Computed values

Q: What does LDA give for a neutral nitrogen vacancy (next to 1 Ge and 2 Si) in ordered Ge1.5Si1.5N4 (R3) (28-atom cell)?
A: The computed widest gap in the density of states around E_F is 1.177 eV and the computed energy separation between the highest filled and lowest empty states is 0.000 eV.

Task: estimate the PET-OMat-S (machine-learned potential) result for TiIrSi2 (Pmn21).
Answer: arithmetic mean of the Voigt and Reuss shear moduli 35.94 GPa, E_VRH 100.9 GPa, ν_H 0.404, longitudinal sound speed in the polycrystalline material 5.075 km s⁻¹, polycrystalline transverse sound velocity 2.039 km s⁻¹ and Debye temperature derived from elastic moduli 283.8 K

Task: estimate the PBE+D3 result for Se substituting for As in Al4P3As (R3m) (1 in 4) (remark: doubtful: it includes the strain energy of another functional's geometry).
Answer: ΔE_sub 0.2 eV

Task: estimate the PBEsol result for a substitutional copper impurity at the nickel site in Co2NiAl (I4/mmm) (1 in 8).
Answer: density of electronic states g(E) within roughly 0.4 eV on either side of the Fermi level 1.209 states/eV per atom, degree of spin polarisation around E_F -54.96 % and maximum local spin moment 1.100 μB

Task: estimate the PBEsol result for ordered CdTe0.125Se0.875 (P3m1).
Answer: direction-averaged hole mass m_h (harmonic mean) 0.176 m0, arithmetic mean of the Voigt and Reuss shear moduli 13.69 GPa, E_VRH 37.66 GPa, maximum zone-centre vibrational frequency of the computational cell 195.5 cm⁻¹, E_mix (ref. CdTe and CdSe, both P63mc) 5.411 meV per atom and ν_H 0.376

Task: estimate the PBE result for a neutral aluminum vacancy (4-fold site) in CaInAl2As (P3m1) (30-atom cell).
Answer: average outward displacement of the defect's nearest neighbors -0.361 angstrom and max. displacement of host atoms 0.579 angstrom

Task: estimate the non-SCC DFTB (tight binding) result for the (010) surface of CSi2 (C2/m) (8.1 Å film).
Answer: γ_surf 1.6 J/m^2

Task: estimate the r²SCAN result for a substitutional carbon impurity at the nitrogen site in TaN (tantalum nitride) (P-3m1) (under -1.5% of biaxial strain in the (0001) plane, 1 in 18).
Answer: density of electronic states g(E) within roughly 0.4 eV on either side of the Fermi level 0.208 states/eV per atom